First-principles data

Compound; Functional; Remark; Result
individual Cu ad-atom on Cu(111) whose topmost layer has one in four atoms replaced by Cr; transition-state theory on r²SCAN+rVV10 with PBEsol's prefactor; "not checked against measurements; the added element's arrangement is assumed"; "rate per path of hopping in the easiest direction (25 °C) 86000 s⁻¹; rate per path of hopping in the easiest direction (100 °C) 2.7e+06 s⁻¹; rate per path of hopping in the easiest direction (250 °C) 1.3e+08 s⁻¹; rate per path of hopping in the easiest direction (400 °C) 1.2e+09 s⁻¹"
a single Ru adatom on Mo(110) under 3% of biaxial tension; transition-state theory on RPBE with r²SCAN+rVV10's prefactor; not checked against measurements; "rate per path of hopping in the easiest direction (25 °C) 17 s⁻¹; rate per path of hopping in the easiest direction (100 °C) 2800 s⁻¹; rate per path of hopping in the easiest direction (250 °C) 910000 s⁻¹; rate per path of hopping in the easiest direction (400 °C) 2.3e+07 s⁻¹"
a single Mo adatom on Ru(0001) with Ta in a quarter of its top layer; transition-state theory on PBEsol with r²SCAN+rVV10's prefactor; "not checked against measurements; the added element's arrangement is assumed"; "rate per path of hopping in the easiest direction (25 °C) 3.6e-13 s⁻¹; rate per path of hopping in the easiest direction (100 °C) 3.8e-08 s⁻¹; rate per path of hopping in the easiest direction (250 °C) 0.020 s⁻¹; rate per path of hopping in the easiest direction (400 °C) 30 s⁻¹"
a single Cu adatom on Ir(111); transition-state theory on RPBE with r²SCAN+rVV10's prefactor; "the same calculation in r2SCAN+rVV10 missed its lab check on barriers; only a scale, as the barrier is under 3 kT"; "rate per path of hopping in the easiest direction (250 °C) 1.1e+11 s⁻¹; rate per path of hopping in the easiest direction (400 °C) 2.1e+11 s⁻¹"
single Ru adatom on bare W-terminated WC(0001); transition-state theory on rev-vdW-DF2 with r²SCAN+rVV10's prefactor; the same calculation in r2SCAN+rVV10 missed its lab check on barriers; "rate per path of hopping in the easiest direction (25 °C) 18 s⁻¹; rate per path of hopping in the easiest direction (100 °C) 3500 s⁻¹; rate per path of hopping in the easiest direction (250 °C) 1.4e+06 s⁻¹; rate per path of hopping in the easiest direction (400 °C) 3.9e+07 s⁻¹"
graphene-supported single N adatom; transition-state theory on rev-vdW-DF2; "the same calculation in r2SCAN+rVV10 missed its lab check on barriers; the prefactor is assumed, and may be tenfold off"; "rate per path of hopping in the easiest direction (25 °C) 0.015 s⁻¹; rate per path of hopping in the easiest direction (100 °C) 16 s⁻¹; rate per path of hopping in the easiest direction (250 °C) 51000 s⁻¹; rate per path of hopping in the easiest direction (400 °C) 4.7e+06 s⁻¹"
a single Ru adatom on two layers of pseudomorphic W on Ta(110); transition-state theory on PBEsol with r²SCAN+rVV10's prefactor; "not checked against measurements; the added element's arrangement is assumed"; "rate per path of hopping in the easiest direction (25 °C) 0.010 s⁻¹; rate per path of hopping in the easiest direction (100 °C) 7.1 s⁻¹; rate per path of hopping in the easiest direction (250 °C) 13000 s⁻¹; rate per path of hopping in the easiest direction (400 °C) 790000 s⁻¹"
adsorbed Ta monomer on TiN(111) precovered with one monolayer of O in the positions of the next N atoms; transition-state theory on RPBE; "the same calculation in r2SCAN+rVV10 missed its lab check on barriers; an idealized termination; the prefactor is assumed, and may be tenfold off"; "rate per path of hopping in the easiest direction (25 °C) 3.3e-05 s⁻¹; rate per path of hopping in the easiest direction (100 °C) 0.12 s⁻¹; rate per path of hopping in the easiest direction (250 °C) 1600 s⁻¹; rate per path of hopping in the easiest direction (400 °C) 310000 s⁻¹"
a single O adatom on bare GaN(10-10); transition-state theory on rev-vdW-DF2 with r²SCAN+rVV10's prefactor; "the same calculation in r2SCAN+rVV10 missed its lab check on barriers; the program warned about an electronic state"; "rate per path of hopping in the easiest direction (25 °C) 3.1e-06 s⁻¹; rate per path of hopping in the easiest direction (100 °C) 0.020 s⁻¹; rate per path of hopping in the easiest direction (250 °C) 420 s⁻¹; rate per path of hopping in the easiest direction (400 °C) 110000 s⁻¹"
a single Zn adatom on Si(111), with one CH3 on each top Si atom; transition-state theory on PBEsol; "the same calculation in r2SCAN+rVV10 missed its lab check on barriers; the prefactor is assumed, and may be tenfold off; only a scale, as the barrier is under 3 kT"; "rate per path of hopping in the easiest direction (25 °C) 5.5e+12 s⁻¹; rate per path of hopping in the easiest direction (100 °C) 7.1e+12 s⁻¹; rate per path of hopping in the easiest direction (250 °C) 1e+13 s⁻¹; rate per path of hopping in the easiest direction (400 °C) 1.3e+13 s⁻¹"
single W adatom on monolayer WSe₂; transition-state theory on rev-vdW-DF2 with r²SCAN+rVV10's prefactor; "the same calculation in r2SCAN+rVV10 missed its lab check on barriers; the adatom is metastable, as it's lower once it enters or rearranges the surface"; "rate per path of hopping in the easiest direction (25 °C) 2.7e+07 s⁻¹; rate per path of hopping in the easiest direction (100 °C) 3e+08 s⁻¹; rate per path of hopping in the easiest direction (250 °C) 4.8e+09 s⁻¹; rate per path of hopping in the easiest direction (400 °C) 2.2e+10 s⁻¹"
adsorbed Ni monomer on clean NiSi(010) (Miller indices referred to the Pnma cell with shortest edge b); transition-state theory on RPBE with r²SCAN+rVV10's prefactor; "the same calculation in r2SCAN+rVV10 missed its lab check on barriers; the thin slab distorts; the surface is metastable, as it has a lower form"; "rate per path of hopping in the easiest direction (25 °C) 0.00020 s⁻¹; rate per path of hopping in the easiest direction (100 °C) 0.41 s⁻¹; rate per path of hopping in the easiest direction (250 °C) 2500 s⁻¹; rate per path of hopping in the easiest direction (400 °C) 300000 s⁻¹"
isolated Cr atom adsorbed on the bare Ta termination of θ-TaN(0001); transition-state theory on rev-vdW-DF2; the same calculation in r2SCAN+rVV10 missed its lab check on barriers; "rate per path of hopping in the easiest direction (25 °C) 2e+10 s⁻¹; rate per path of hopping in the easiest direction (100 °C) 5e+10 s⁻¹"
Ru monomer on a monolayer of Co strained pseudomorphically to Rh(111); transition-state theory on r²SCAN+rVV10; "not checked against measurements; it's partly embedded in the top layer; functionals disagree on its spin; the added element's arrangement is assumed; the prefactor is assumed, and may be tenfold off; only a scale, as the barrier is under 3 kT"; rate per path of hopping in the easiest direction (400 °C) 9.5e+11 s⁻¹
a single Mg adatom on bare tetragonal W2N(001), of the β-Mo2N type; transition-state theory on rev-vdW-DF2; "the same calculation in r2SCAN+rVV10 missed its lab check on barriers; the surface is metastable, as it has a lower form"; "rate per path of hopping in the easiest direction (25 °C) 140000 s⁻¹; rate per path of hopping in the easiest direction (100 °C) 4.7e+06 s⁻¹; rate per path of hopping in the easiest direction (250 °C) 2.6e+08 s⁻¹; rate per path of hopping in the easiest direction (400 °C) 2.4e+09 s⁻¹"
one Ir adatom on the W(110) surface biaxially compressed by 3%; transition-state theory on RPBE with r²SCAN+rVV10's prefactor; not checked against measurements; "rate per path of hopping in the easiest direction (25 °C) 0.0014 s⁻¹; rate per path of hopping in the easiest direction (100 °C) 1.4 s⁻¹; rate per path of hopping in the easiest direction (250 °C) 3900 s⁻¹; rate per path of hopping in the easiest direction (400 °C) 310000 s⁻¹"
single C atom adsorbed on Al(111); transition-state theory on r²SCAN+rVV10; "this method missed its lab check on barriers; the prefactor is assumed, and may be tenfold off"; "rate per path of hopping in the easiest direction (25 °C) 190 s⁻¹; rate per path of hopping in the easiest direction (100 °C) 31000 s⁻¹; rate per path of hopping in the easiest direction (250 °C) 1.1e+07 s⁻¹; rate per path of hopping in the easiest direction (400 °C) 3.1e+08 s⁻¹"
single Ru adatom on monolayer MoS2 under 1.5% of biaxial tension; transition-state theory on HSE06//r²SCAN+rVV10 with r²SCAN+rVV10's prefactor; the same calculation in r2SCAN+rVV10 missed its lab check on barriers; "rate per path of hopping in the easiest direction (25 °C) 0.12 s⁻¹; rate per path of hopping in the easiest direction (100 °C) 66 s⁻¹; rate per path of hopping in the easiest direction (250 °C) 89000 s⁻¹; rate per path of hopping in the easiest direction (400 °C) 4.9e+06 s⁻¹"
single Au atom adsorbed on Pt(111); transition-state theory on r²SCAN+rVV10; "this method missed its lab check on barriers; the program warned about an electronic state"; "rate per path of hopping in the easiest direction (25 °C) 3.5e+08 s⁻¹; rate per path of hopping in the easiest direction (100 °C) 1.9e+09 s⁻¹; rate per path of hopping in the easiest direction (250 °C) 1.3e+10 s⁻¹; rate per path of hopping in the easiest direction (400 °C) 3.7e+10 s⁻¹"
single H atom adsorbed on Co(0001); transition-state theory on RPBE; "the same calculation in r2SCAN+rVV10 missed its lab check on barriers; only a scale, as the barrier is under 3 kT"; rate per path of hopping in the easiest direction (400 °C) 1.2e+12 s⁻¹
Mo monomer on bare NiAl(110); transition-state theory on rev-vdW-DF2 with r²SCAN+rVV10's prefactor; "the same calculation in r2SCAN+rVV10 missed its lab check on barriers; functionals disagree on its spin"; "rate per path of hopping in the easiest direction (25 °C) 0.18 s⁻¹; rate per path of hopping in the easiest direction (100 °C) 77 s⁻¹; rate per path of hopping in the easiest direction (250 °C) 78000 s⁻¹; rate per path of hopping in the easiest direction (400 °C) 3.6e+06 s⁻¹"
single Pt atom adsorbed on Ni(110); transition-state theory on r²SCAN+rVV10 with RPBE's prefactor; this method missed its lab check on barriers; "rate per path of hopping in the easiest direction (25 °C) 44 s⁻¹; rate per path of hopping in the easiest direction (100 °C) 5800 s⁻¹; rate per path of hopping in the easiest direction (250 °C) 1.5e+06 s⁻¹; rate per path of hopping in the easiest direction (400 °C) 3.2e+07 s⁻¹"